We ran r2SCAN on orthorhombic MnGeN₂ (at a temperature of 600 K) and found that its lattice thermal conductivity (k_L) is 18 W/(m·K), its lattice thermal conductivity κ_pure of isotopically pure material is 19 W/(m·K), its lattice thermal conductivity at a grain size of 100 nm is 9.1 W/(m·K), its phonon thermal diffusivity is 5.8 mm²/s, its C_V/V is 3.18 MJ/(m³ K) and its heat-capacity-weighted anharmonic linewidth-to-frequency ratio in percent is 1.6. We ran r2SCAN on AgAl₃As₂Te₂ [P4̄m2] (remark: signs depend on the cell's orientation) and found that its NLO coefficient d31 is 22.7 pm/V. When LaMg₂Cu₉ [P6₃/mmc] is calculated with r2SCAN, the critical temperature for superconductivity with Coulomb parameter μ* = 0.10 is 0.16 K and the critical temperature for superconductivity with Coulomb parameter μ* = 0.16 is 0.00 K. When Pb2O3 [R-3] (at 600 K) is calculated with r2SCAN+rVV10, the lattice thermal conductivity (k_L) is 1.9 W/(m·K), the lattice thermal conductivity κ_pure of isotopically pure material is 1.9 W/(m·K), the lattice thermal conductivity at a grain size of 100 nm is 1.5 W/(m·K), the phonon thermal diffusivity is 0.81 mm²/s, the C_V/V is 2.35 MJ/(m³ K) and the heat-capacity-weighted anharmonic linewidth-to-frequency ratio in percent is 5.6. We ran r2SCAN on UCo2P2 [P4/nmm] and found that its root-mean-square displacement of uranium along the c axis at 298 K is 0.061 Å, its square root of the mean-square displacement (MSD) of U along an axis normal to c at 298 K is 0.059 Å, its root-mean-square displacement of cobalt along the c axis at 298 K is 0.062 Å, its square root of the mean-square displacement (MSD) of Co along an axis normal to c at 298 K is 0.065 Å, its root-mean-square displacement of phosphorus along the c axis at 298 K is 0.063 Å and its square root of the mean-square displacement (MSD) of P along an axis normal to c at 298 K is 0.067 Å. When electrons in Ge8Te7Se [R3m] is calculated with HSE06 + spin-orbit coupling, the thermopower S with 1e+18 carriers/cm³ at 900 K is 25 μV/K, the thermopower S with 1e+19 carriers/cm³ at 900 K is -312 μV/K, the thermopower S with 1e+20 carriers/cm³ at 900 K is -234 μV/K and the thermopower S with 1e+21 carriers/cm³ at 900 K is -143 μV/K. We ran r2SCAN and r2SCAN+rVV10 on SbP5 [Cm] and found that its static ε_r is 13. When Al₂VF₉ [P3̄m1] is calculated with r2SCAN+U (remark: has imaginary modes), the frequency of the most unstable phonon mode is -66 1/cm, the max. phonon frequency is 779 1/cm and the frequency of the highest longitudinal optical (LO) mode at the Γ point is 779 1/cm. When n-type carriers in ZnSnTeO₆ [P321] is calculated with HSE06 + spin-orbit coupling, the thermopower S with 1e+18 carriers/cm³ at 300 K is -328 μV/K, the thermopower S with 1e+19 carriers/cm³ at 300 K is -148 μV/K and the thermopower S with 1e+20 carriers/cm³ at 300 K is -39 μV/K. When RbPt₂Se₃ [R3̄m] is calculated with r2SCAN + spin-orbit coupling (remark: The undoped crystal's own electrons and holes change the coefficient by 10 μV/K or more up to 10¹⁹ per cm³ at 900 K, and the second set's often at heavier doping and lower temperature too. Those values, of which some even have their sign reversed, hang on the gap, and on giving electrons and holes the same relaxation time. r2SCAN usually makes a gap too narrow. HSE06 gives these bands a gap of 1.53 eV), the relaxation-time-normalized electrical conductivity of the undoped crystal parallel to the a axis at 600 K is 0.0011 ×10¹⁸ per Ω m s, the relaxation-time-normalized electrical conductivity of the undoped crystal parallel to the a axis at 900 K is 0.047 ×10¹⁸ per Ω m s, the undoped electrical conductivity over relaxation time along the c axis at 600 K is 0.00053 ×10¹⁸ per Ω m s and the undoped electrical conductivity over relaxation time along the c axis at 900 K is 0.021 ×10¹⁸ per Ω m s. We ran r2SCAN + spin-orbit coupling on p-type transport in orthorhombic As₂O₅ (remark: The holes are so heavy that they may hop rather than move in bands, which the calculation assumes) and found that its thermopower S with 1e+18 carriers/cm³ at 900 K is 819 μV/K, its thermopower S with 1e+19 carriers/cm³ at 900 K is 621 μV/K, its thermopower S with 1e+20 carriers/cm³ at 900 K is 422 μV/K and its thermopower S with 1e+21 carriers/cm³ at 900 K is 221 μV/K. When MnSnF₆ [R3̄] is calculated with r2SCAN+U, the root-mean-square displacement of manganese along the c axis at 298 K is 0.099 Å, the square root of the mean-square displacement (MSD) of Mn along an axis normal to c at 298 K is 0.108 Å, the root-mean-square displacement of tin along the c axis at 298 K is 0.090 Å, the square root of the mean-square displacement (MSD) of Sn along an axis normal to c at 298 K is 0.099 Å, the root-mean-square displacement of fluorine along the c axis at 298 K is 0.139 Å and the square root of the mean-square displacement (MSD) of F along an axis normal to c at 298 K is 0.136 Å. We ran r2SCAN on Cs₂S₂O₈ [P2₁/c] and found that its Cs-projected ⟨ω_ph⟩ is 57 1/cm, its S-projected ⟨ω_ph⟩ is 658 1/cm and its O-projected ⟨ω_ph⟩ is 484 1/cm. When CuZn₂InSe₄ [I4̄2m] is calculated with r2SCAN + spin-orbit coupling (remark: The undoped crystal's own electrons and holes change the coefficient by 10 μV/K or more up to 10¹⁸ per cm³ at 600 K and up to 10¹⁹ at 900 K, and the second set's often at heavier doping and lower temperature too. Those values, of which some even have their sign reversed, hang on the gap, and on giving electrons and holes the same relaxation time. r2SCAN usually makes a gap too narrow. HSE06 gives these bands a gap of 1.37 eV), the S (undoped, 600 K) is -431 μV/K and the S (undoped, 900 K) is -281 μV/K. When Ca₂NiTe₄O₁₀Cl₂ [P1̄] is calculated with r2SCAN+U, the vibrational Helmholtz energy A_vib at 50 K is 57 meV/atom, the vibrational Helmholtz energy A_vib at 100 K is 54 meV/atom, the vibrational Helmholtz energy A_vib at 200 K is 41 meV/atom, the vibrational Helmholtz energy A_vib at 298 K is 20 meV/atom, the vibrational Helmholtz energy A_vib at 600 K is -84 meV/atom and the vibrational Helmholtz energy A_vib at 1000 K is -277 meV/atom. We ran r2SCAN on SnP₂N₄ [Cmm2] (at a temperature of 300 K) and found that its cubic anharmonic force as a percentage of the harmonic force at classical thermal displacements is 11, its percentage of the inverse lifetime of heat-carrying phonons due to four-phonon collisions is 3 and its off-diagonal contribution to lattice thermal conductivity in percent is 3.